Calculated properties

With DFT (PBEsol), we obtain for a Si dopant on an Al site in Ag$_2$Cu$_2$Al in R3m (Si doping level: 25%) a lattice parameter along the a axis of 2.773 Å, a length of lattice vector c of 32.15 Å, an average distance from the dopant site to its 12 nearest neighbors of 2.711 Å and a relative variation of the volume per atom of -0.574 %.